Computed values

Crystal & Case & Method & Remark & Isotropic ²⁷Al HFCC [MHz] & Axial part b of the aluminum-27 hyperfine interaction (A∥ = A_iso + 2b) [MHz] \\
\hline
α-Al2O3 & pair made of the H interstitial and N replacing O (H(i)–N(O)), charge +1, spin 1/2, about C1 symmetry, nucleus: Al with 5 O at 1.78 to 1.99 Å and 1 N at 2.22 Å, 2.22 Å from the atom with the most spin & PBEsol on HSE06 geometries & the isotropic part lacks core polarization & -9.16 & 2.08 \\
AlN & antisite Al on the N sublattice (Al(N)), charge -1, spin 1/2, about Cs symmetry, nucleus: Al with 3 N at 1.87 to 1.91 Å and 1 Al at 2.27 Å, 2.27 Å from the atom with the most spin, mean of 2 alike & PBEsol on HSE06 geometries & the isotropic part lacks core polarization & 193 & 19.9 \\